1. Sn on Nb's site in amorphous NbN, mean over sites: PBEsol on r2SCAN geometries (remark: not checked against measurements; a learned potential made the glass; some hops differ from the host atom's; sites were chosen for an easy hop of the host's atom) vacancy binding energy, Eb, with a neighbouring Nb vacancy (positive if attractive) 0.36 eV, ΔEa vs Nb self-diffusion, vacancy hop (barrier difference − binding) -1.50 eV
2. Be substituted at the Nb position in non-crystalline NbN, arithmetic mean over sites: PBEsol on r2SCAN geometries (remark: not checked against measurements; a learned potential made the glass; some hops differ from the host atom's; only 1 site gave a value; sites were chosen for an easy hop of the host's atom) vacancy binding energy, Eb, with a neighbouring Nb vacancy (positive if attractive) -0.57 eV, ΔEa vs Nb self-diffusion, vacancy hop (barrier difference − binding) -1.44 eV